First-principles data

compound; case; theory; remark; nuclear quadrupole coupling constant C_Q of ⁶⁷Zn [MHz]
a-InGaZnO4 (cooling rate 3 K/ps); "Zn atom (bonded to 4 O; to 5 O without the defect; 2.52 Å from the defect) at an O vacancy (charge 0; the missing O was bonded to 1 In, 1 Ga and 2 Zn; nearest metals Ga at 1.6 Å, Zn at 1.9 Å, Zn at 2.5 Å, In at 2.5 Å and Ga at 3.5 Å)"; LAK on r2SCAN geometries; "such values missed their lab check; a learned potential made the glass"; -30.7